DFT results

crystal	space group	theory	remark	result
Ba1 Ca1 F6 Hg1	Imm2	LDA (VWN)	-	calculated energy gap 2.87 eV
LaPdAu2	R3m	GGA-PBEsol	without LO-TO splitting	top zone-centre optical mode 169 cm^-1